First-principles data

compound & symmetry & functional & formation energy [eV/atom] \\
\hline
Hf$_{11}$Ga$_{10}$ & I4/mmm & r2SCAN & -0.56 \\